Computed values

compound & space group & case & theory & remark & result \\
\hline
decomposition of adsorbed Ir(CH2CHCH2)(CO)3 to adsorbed Ir(CH2CHCH2)(CO)2 and adsorbed CO on Ir(111) with 7.4 preadsorbed O atoms per nm² & - & supercell area of 1.61 nm² & harmonic transition-state theory on rev-vdW-DF2 & this method missed its lab check on clean surfaces' barriers; a ligand is bound by another atom than usual; an adsorbed state may be short-lived; may be too fast, as any rise to the separated fragments isn't counted & 200 °C forward rate constant, log10(k/s⁻¹) 12.3; 300 °C forward rate constant, log10(k/s⁻¹) 12.4; 400 °C forward rate constant, log10(k/s⁻¹) 12.5 \\
Mn_4 on single-layer MoSe2 & - & lowest-energy structure found, unreacted with the surface & rev-vdW-DF2 & the same calculation in r2SCAN+rVV10 missed its lab check; rests on an intact structure that is metastable against reacting with the surface & adatom detachment energy (one atom, final state an isolated adatom) 1.37 eV; energy to split into supported clusters of 2 and 2 atoms 2.10 eV \\
β-Ga2O3 & C2/m & Fe on Ga's site next to Li on Ga's site, charge -1, spin 2, on the Ga site with 4 O at a mean 1.84 Å and the Ga site with 6 O at a mean 2.00 Å, about C1 symmetry, nucleus: O with 1 Fe at 1.70 Å, 1 Ga at 2.03 Å and 1 Li at 2.09 Å, 1.7 Å from the atom with the most spin & HSE06 & - & ¹⁷O HFC principal value A_ii (lowest in magnitude) -16.0 MHz; ¹⁷O HFC principal value A_ii (second largest in magnitude) 16.2 MHz; largest-magnitude principal value of the ¹⁷O hyperfine tensor -26.4 MHz; core contribution to the ¹⁷O Fermi contact term 3.14 MHz \\
C-type Y2O3 & - & Ca replacing Y paired with Ge replacing Y (Ca_Y–Ge_Y), charge +1, spin 1/2, on the Y site with 6 O at a mean 2.28 Å and the Y site with 6 O at a mean 2.28 Å, about C1 symmetry, nucleus: Y with 6 O at 2.19 to 2.43 Å, 2.29 Å from the atom with the most spin & HSE06 & the isotropic part lacks core polarization & ⁸⁹Y isotropic hyperfine coupling constant 6.64 MHz; anisotropic ⁸⁹Y hyperfine parameter b (A∥ = a + 2b) 0.15 MHz \\
dissociation of adsorbed HCOOH into adsorbed COOH and H on Rh(211) with 1.7 preadsorbed Cp ligands per nm² & - & supercell area of 1.78 nm² & harmonic transition-state theory on RPBE//rev-vdW-DF2 & the barrier may be too high, as the path starts above the reactants' lowest state; the layer rearranges into a higher form than its reference, and a lower one may exist; the search may have missed a lower arrangement of the layer; the saddle is mainly another motion than the bond's breaking & 200 °C forward rate constant, log10(k/s⁻¹) 4.7; 300 °C forward rate constant, log10(k/s⁻¹) 6.0; 400 °C forward rate constant, log10(k/s⁻¹) 7.0; log10 of the backward rate constant in site⁻¹ s⁻¹ at 300 °C and unit coverages -1.5 \\
hexagonal La2O3 & - & Si replacing La paired with Sr replacing La (Si_La–Sr_La), ground-state configuration in each charge state & DD-r2SCAN & its two charges lie on unlike sites or axes; not checked against measurements & transition level (0/-2) above E_v 5.42 eV; pressure coefficient of the (0/-2) charge transition level with respect to the valence band edge 33 meV/GPa; pressure coefficient of E_C − ε(0/-2) -30 meV/GPa \\
clean Al(111) & - & band of the umbrella of CH3 bonded to Si (3 modes per cell) at the reacting site before the step SiMe3* → SiMe2* + Me* (earlier: SiMe3(NMe2) dissociates at its bond to NMe2), 1.1 nm² surface cell & PBEsol & not checked against measurements & infrared intensity I_⊥ (per cell, field perpendicular to the surface plane) 6.9 km/mol \\
bare Si0.5Ge0.5(100), with buckled dimers (p(2×2)) & - & one impact of a neutral 15 eV Ar atom, incident along the normal, on a line that passes 0.80 Å from Ge at the top and 1.81 Å from Ge 1.5 Å below the top, slab at 0 K, depths below the host's highest atom, negative above it & r2SCAN molecular dynamics & one trajectory, not a mean & potential energy gain after 1.3 fs 0.01 eV; potential energy gain after 8.9 fs 0.12 eV; potential energy gain after 16.7 fs 0.82 eV; potential energy gain after 24.8 fs 3.46 eV; potential energy gain after 34.8 fs 7.33 eV; potential energy gain after 37.2 fs 6.54 eV \\
gas-phase oxidative addition of H2S to RhH(CO)3 to form RhH2(SH)(CO)3 & - & - & PBE0-D3(BJ)//ωB97X-D3(BJ) & the same calculation in ωB97M-V missed its lab check on transition metals' reaction enthalpies; the path may end in a higher isomer of the product & ΔH_rxn at 298 K -10.2 kJ mol⁻¹ \\
ligand redistribution GeH(CH3)3(g) + Al(CH3)3(g) → Ge(CH3)4(g) + AlH(CH3)2(g) & - & - & ωB97X-D3(BJ) & - & ΔS‡ (298 K, 1 bar, singlet path, vs. separated reactants) -186.4 J/(mol K); ZPE correction to the singlet barrier height measured from the isolated reactants 9.0 kJ mol⁻¹ \\
reaction MoO2Cl2(g) + 5/3 BH3(g) → Mo(s) + 2/3 BCl3(g) + BH2OH(g) + H2O(g) & - & - & RPBE//rev-vdW-DF2 & this method missed its lab check, putting depositions too far uphill & reaction energy from total electronic energies -1.99 eV; Gibbs free energy of reaction at 200 °C and 1 bar partial pressure of each gas -1.67 eV; Gibbs free energy of reaction at 300 °C and 1 bar partial pressure of each gas -1.65 eV; Gibbs free energy of reaction at 400 °C and 1 bar partial pressure of each gas -1.63 eV \\
monoclinic ZrO2 & P21/c & Hf on Zr's site next to Ta on Zr's site, charge 0, spin 1/2, about C1 symmetry, nucleus: Zr with 7 O at 2.05 to 2.29 Å, 3.44 Å from the atom with the most spin & PBEsol on HSE06 geometries & hardly checked against measurements for such a metal; the isotropic part is numerically unsure by about 3 MHz; the isotropic part lacks core polarization & ⁹¹Zr isotropic hyperfine coupling constant -13.0 MHz \\
ε-TaN(10-11) surface reaction TaNI3(ad) + H(ad) → TaNI2(ad) + HI(ad) (N termination) & - & - & harmonic transition-state theory on rev-vdW-DF2 & this method missed its lab check on barriers; the barrier may be too low, as DFT didn't follow the whole path; the saddle is mainly another motion than the bond's breaking & log10 of the forward rate constant in site⁻¹ s⁻¹ at 200 °C and unit coverages -14.8; log10 of the forward rate constant in site⁻¹ s⁻¹ at 300 °C and unit coverages -9.8; log10 of the forward rate constant in site⁻¹ s⁻¹ at 400 °C and unit coverages -6.2 \\
added Pd atom in a-SiN:H (H content 20 at.%) & - & defect charge 0, ensemble average over cells & r2SCAN & not checked against measurements; the glass is a bond-switching model; the guest binds to a flaw of the glass in some cells & E_m for migration 10 Å away from the lowest-energy site 1.45 eV \\
monoclinic HfO2 & #14 & Ti replacing Hf paired with a N interstitial (Ti_Hf–N_i), spin-polarized, total moment 1 μB at charge state 0 and 0 μB at charge state -1 & HSE06 + one-dimensional multiphonon theory & one charge is never the lowest (negative U); the host also self-traps holes; other routes probably dominate; depends on where the coupling is taken; such values missed their lab check badly, and real capture can be far faster & hole trapping cross-section at 300 K, direct multiphonon mechanism, trap charge -1 before capture 1.3e-19 cm²; hole trapping cross-section at 150 K, direct multiphonon mechanism, trap charge -1 before capture 7.7e-20 cm²; hole trapping cross-section at 450 K, direct multiphonon mechanism, trap charge -1 before capture 2.7e-19 cm²; direct multiphonon rate coefficient for hole capture at T = 300 K into the defect with initial charge q = -1 8.6e-13 cm³/s; activation energy of the hole capture cross section near 300 K for charge state -1 0.04 eV \\
interstitial Mg in a-C:H (36 at.% H) & - & charge state +1, E_F at midgap, averaged over the lowest-energy site of each cell & PBEsol on r2SCAN geometries & not checked against measurements; the glass is a bond-switching model; charge or spin leaves the guest in some cells & solution energy with bulk magnesium as the reference state 1.65 eV; solution energy relative to a free Mg atom -0.07 eV \\
3C-SiC & - & O replacing C paired with a Si vacancy (O_C–V_Si), ground-state configuration in each charge state & DD-r2SCAN & the spin is unsure; not checked against measurements & acceptor level (0/-1) above E_v 2.34 eV; pressure coefficient of the (0/-1) charge transition level with respect to the valence band edge 4 meV/GPa; pressure coefficient of E_C − ε(0/-1) -6 meV/GPa \\
amorphous In-Ga-Zn oxide (In:Ga:Zn = 1:3:2) & - & O atom (bonded to 1 In and 3 Zn; 2.70 Å from the defect) at an O vacancy with one H 3.6 Å away (charge -1; as H on metal; the missing O was bonded to 1 Ga and 3 Zn; the metals nearest to the vacant site are Zn at 1.2 Å, Ga at 1.6 Å, Zn at 2.4 Å, Ga at 3.0 Å and Ga at 3.5 Å) & r2SCAN & not checked against measurements; a learned potential made the glass; metals trap two of the electrons, and in HSE06 such forms are almost never as stable as charge +1; without the cell's charged background, about 0.2 eV higher per unit of positive charge; with the core hole its sign may differ & initial-state oxygen 1s core-electron binding energy minus its mean value in the film without defects -0.32 eV; O 1s binding energy shift without final-state effects, relative to the same atom in the absence of the defect -0.19 eV \\
a Si vacancy near the interface of SiO2 on 4H-SiC(1-100) & - & 1.9 Å into the 4H-SiC from interface 1, at a site bonded to 4 C & HSE06 & one site in one model; the defect moves or rebonds away from this site; its rebonding leaves an atom further out short of a bond; a broken-symmetry spin state; this method missed its lab check & E_vert(+1 → 0) − E_V in 4H-SiC 2.39 eV; Franck-Condon shift in the final state of the +1 → 0 charge transition 0.56 eV; E_vert(0 → +1) − E_V in 4H-SiC 1.36 eV; Franck-Condon shift in the final state of the 0 → +1 charge transition 0.46 eV; ΔQ (+1/0) 2.2 amu^½ Å \\
Al,H-codoped polar orthorhombic Hf0.5Zr0.5O2 (Pca2₁) with Al on 3.12% of cation sites and H on 1.56% of anion sites & - & stress-free, one Zr16Hf15AlO63H SQS, monodomain, 1 = long axis, 3 = polarization direction with fluorite as the nonpolar reference & PBEsol & not checked against measurements & d33 piezoelectric coefficient -2.7 pm/V; d31 piezoelectric coefficient -2.6 pm/V; d32 piezoelectric coefficient -2.4 pm/V; d15 piezoelectric coefficient -3.0 pm/V; d24 piezoelectric coefficient 8.6 pm/V; effective thin-film piezoelectric constant d33,f, clamped in plane, along c -4.32 pm/V \\
the aqueous cleavage of the In-O bond of In(OH)F(H2O)-OIn(OH)2(H2O) (a cluster model of In2O3) by water & - & 3 further explicit waters, in pure water, hydrolysis & B3LYP-D4/C-PCM & this method missed its lab check; the metal has fewer neighbors than in many solids, so may react far more easily than its film; the metal may hold too few waters; ωB97M-V's barriers on metals are below measured ones; forms with a further bridge, which can be much lower, were left out & rise in G at 25 °C evaluated between the same two points as the ωB97M-V barrier 32.2 kJ mol⁻¹ \\
TaBr5(ads) → TaBr4(ads) + Br(ads) on Si-terminated TaSi2(10-12) at an Br precoverage of 6.5 nm⁻² & - & supercell area of 1.53 nm² & harmonic transition-state theory on rev-vdW-DF2 & this method missed its lab check on clean surfaces' barriers; only an estimate, as no saddle converged; may be too fast, as any rise to the separated fragments isn't counted & 200 °C forward rate constant, log10(k/s⁻¹) -2.5; 300 °C forward rate constant, log10(k/s⁻¹) 0.1; 400 °C forward rate constant, log10(k/s⁻¹) 2.0; log10 of the reactive sticking coefficient at 300 °C, neglecting site blocking by the layer -13.6 \\
ZnInGaO4 & #160 & Be replacing In (Be_In), ordered structure, charge state -1, off-center Be & PBEsol (partly with r2SCAN force constants) + T-matrix & not checked against measurements; the defect's scattering is probably a little low; a charged defect's resonance can depend on the cell's size; the real, disordered material conducts heat much less well & first (lowest) phonon-scattering resonance frequency, from phase shifts, whether sharp or broad 3.9 THz \\
C & #227 & Co at a substitutional site (Co_C), charge 0, spin 1/2, about C2v symmetry, nucleus: Co with 4 C at 1.73 to 1.75 Å, part of the defect and with the most spin & HSE06 & transition-metal guests' couplings missed their lab check; the orbital term is left out, and may be large & smallest-magnitude principal value of the ⁵⁹Co hyperfine tensor -20.0 MHz; intermediate-magnitude principal value of the ⁵⁹Co hyperfine tensor 230 MHz; largest-magnitude principal value of the ⁵⁹Co hyperfine tensor -303 MHz; core-polarisation part of A_iso(⁵⁹Co) -101 MHz \\